Calculated properties

[DFT-r2SCAN] MnCoSi₂ in P2₁, (001) surface plane: electron work function = 4.65 eV
[DFT-HSE06] Ge₂Te₃ in R3̄m: theoretical energy band gap = 0.00 eV
[r2SCAN+rVV10] Cs₂Na₄Co₂O₅ in P4₂/mnm: heat of formation = -1.41 eV per atom
[DFT-r2SCAN] MnFeO(PO4) in Pnma: mean atomic volume = 11.3 Å³/atom